Formula  Symmetry  Case  Method  Remark  top zone-centre optical mode [cm⁻¹]
tetragonal RuNiGe2  P4/mmm  -1.5% biaxial strain in the (001) plane  SevenNet-0 (machine-learned potential)  without LO-TO splitting  182